Sr3FeCu2O6 in C2/m, on the lattice of Ca3FeCu2O6 / PET-OMat-S (machine-learned potential) / lowest optical phonon at the zone centre (negative if imaginary) 115.7 cm⁻¹
MnCr2 in Cmcm, No. 63, +1.6% biaxial strain in the (010) plane / MEAM (force field) / lowest optical phonon at the zone centre (negative if imaginary) 103.3 cm⁻¹
Ir2Ti3Si3 in P-62m, No. 189 / GGA-PBEsol / lowest optical phonon at the zone centre (negative if imaginary) 75.94 cm⁻¹ / resistivity from phonons at 300 K (in the basal plane) 42.58 μΩ cm / resistivity from phonons at 300 K (along c) 144.4 μΩ cm / electron-phonon coupling constant λ 0.693 / electrons' mean free path at 300 K 3.091 nm
Ti3C in R-3c, No. 167, on the lattice of Ti3O / HSE06 hybrid DFT / lowest optical phonon at the zone centre (negative if imaginary) -159.8 cm⁻¹
Ni2Co in I4/mmm, No. 139, -0.5% biaxial strain in the (001) plane / SevenNet-0 (machine-learned potential) / lowest optical phonon at the zone centre (negative if imaginary) 161.8 cm⁻¹
alpha-MgCl2 in R-3m, +5.4% shear strain between [1-100] and [11-20] / PBEsol+D3 / lowest optical phonon at the zone centre (negative if imaginary) 158.2 cm⁻¹
MoN2F4 in P-1, +1.6% uniaxial strain along [100], other dimensions held / r²SCAN+rVV10 (remark: doubtful: a control may not isolate what it is meant to, or may not be quite as described) / lowest optical phonon at the zone centre (negative if imaginary) 23.58 cm⁻¹
lutetium dititanate in C2/m, No. 12, +3% uniaxial strain along [001], other dimensions held / HSE06 hybrid DFT / lowest optical phonon at the zone centre (negative if imaginary) 100.8 cm⁻¹